HSE06 hybrid DFT run on orthorhombic Co₄Pt₃Ni(010) slab (space group Immm), d_slab = 7.5 Å (remark: doubtful: the cells may be in different spin or electronic states, so their differences needn't come from the stated change) finished: DOS within ~0.2 eV of E_F = 0.234 states/eV per atom, spin polarisation near the Fermi level = -5.54 %, max. atomic spin moment m_s = 2.434 μB
GGA-PBEsol run on orthorhombic SrCaPdGa(110) slab (space group Amm2), d_slab = 10.7 Å finished: DOS within ~0.2 eV of E_F = 0.734 states/eV per atom
r2SCAN+D3(BJ) run on WReTe4 (space group P-1), sheet, 2 layers finished: DOS within ~0.2 eV of E_F = 0.292 states/eV per atom
r2SCAN meta-GGA run on tetragonal ScSnTe(100) slab (space group P4/nmm), d_slab = 10.1 Å finished: DOS within ~0.2 eV of E_F = 0.548 states/eV per atom
r2SCAN meta-GGA run on MoPt4 (space group I4/m), (100) surface, 12.4 Å film finished: DOS within ~0.2 eV of E_F = 0.717 states/eV per atom
HSE06 hybrid DFT run on tetragonal Zr₂RuGe₂(100) slab (space group P4/mbm), d_slab = 12.9 Å finished: DOS within ~0.2 eV of E_F = 0.482 states/eV per atom
GGA-PBEsol run on cubic ScHfIrCo (space group F-43m) finished: DOS within ~0.2 eV of E_F = 0.573 states/eV per atom, mean Fermi velocity ⟨v_F⟩ = 3.684 10⁵ m/s, spin polarisation near the Fermi level = 12.98 %, modulus of rigidity (Hill average) = 68.20 GPa, E_Hill = 180.9 GPa, C11 = 249.5 GPa
HSEsol run on tetragonal Ru₂IrSi₃ (space group P4/mmm) finished: DOS within ~0.2 eV of E_F = 0.311 states/eV per atom
HSE06 hybrid DFT run on hexagonal Nb₂WCN₂(11-20) slab (space group P-6m2), d_slab = 7.3 Å finished: DOS within ~0.2 eV of E_F = 0.369 states/eV per atom
HSE06 hybrid DFT run on tetragonal ZrTaSi(001) slab (space group I4/mmm), d_slab = 14.6 Å (remark: doubtful) finished: DOS within ~0.2 eV of E_F = 0.422 states/eV per atom
sX-LDA run on Pt₃Zn₂, film, in (0001) orientation,, thickness ≈ 11 Å, indexed as {111} in the underlying cubic cell, Ir substituted for the outermost Pt finished: DOS within ~0.2 eV of E_F = 0.389 states/eV per atom
HSE06 hybrid DFT run on Ta₂WB₂, film, in (100) orientation,, thickness t ≈ 12 Å (ordered-cell indices), Mo substitution at the outermost Ta sites finished: DOS within ~0.2 eV of E_F = 0.337 states/eV per atom
r2SCAN meta-GGA run on HfZr₃Nb, film, in (010) orientation,, ~14 Å thick, indexed on the ordered crystal's axes finished: DOS within ~0.2 eV of E_F = 1.253 states/eV per atom
HSE06 hybrid DFT run on tetragonal CaY₂O₂(100) slab (space group I4/mmm), d_slab = 7.8 Å (remark: doubtful) finished: DOS within ~0.2 eV of E_F = 0.495 states/eV per atom
HSE06 hybrid DFT run on monoclinic Mg₂GaGe(010) slab (space group P2₁/m), d_slab = 7.9 Å finished: DOS within ~0.2 eV of E_F = 0.334 states/eV per atom
HSE06 hybrid DFT run on tetragonal In₄Sn(001) slab (space group P4/nbm), d_slab = 13.1 Å finished: DOS within ~0.2 eV of E_F = 0.447 states/eV per atom